Simulation summary

monoclinic RbPdAuCl4 (P21/c) / r2SCAN meta-GGA / computed lowest direct bandgap: 1.44 eV
PbCO$_{3}$ (R3m), gap: own, wavelength: 589, thickness: 500 / r²SCAN+rVV10 / computed optical absorption edge minus bandgap: 0.16 eV / computed Kane energy at the minimum direct band gap: 0.00 eV / polarization anisotropy of the absorption onset: 0.01 eV / absorption coefficient at 589 nm: 0.00 per μm / theoretical maximum solar cell efficiency for a film 500 nm thick: 0.0 % / 589 nm refractive index: 2.15; vs measured: PbCO3 (cerussite, Pnma): refractive index 2.08 (at 589 nm)
AlPO$_{4}$ (Cc) / r²SCAN0 / E$_{f}$: -2.93 eV per atom; vs measured: AlPO4 (phase not stated): formation enthalpy -1733 kJ/mol (298 K)
TaGdBa$_{2}$Se$_{6}$ (P2$_{1}$/c) / GGA-PBE / E$_{f}$: -1.55 eV per atom
Mn$_{2}$SrO$_{4}$ (Ama2) / r²SCAN+U / net magnetization: 0.00 Bohr magnetons per atom
Mn$_{3}$CuKS$_{4}$ (Ima2) / GGA-PBE / E$_{f}$: -0.73 eV per atom
Ni3Pt (P63/mmc) / r2SCAN meta-GGA / E$_{f}$: -0.06 eV per atom
Cr$_{2}$UB$_{6}$ (Immm) / r2SCAN meta-GGA / incompressibility: 250 GPa
NiCa$_{5}$Sr$_{3}$ (P3m1), ISPIN = 1 / r2SCAN meta-GGA / calculated density: 2.24 g/cc / cohesive energy: 2.27 eV per atom / total DOS at the Fermi energy: 0.862 per eV per atom
Ta$_{3}$Sc$_{4}$N$_{5}$ (P$\bar{3}$m1) / PBEsol, from the Fermi surface / mean intraband plasma frequency: 2.86 eV
ZnNaP (P6$_{3}$/mmc) / HSE06 hybrid DFT / computed lowest direct bandgap: 2.03 eV
LiTi2V2O6 (C2/m), element: Li / r2SCAN meta-GGA / mean potential for lithium intercalation: 1.08 V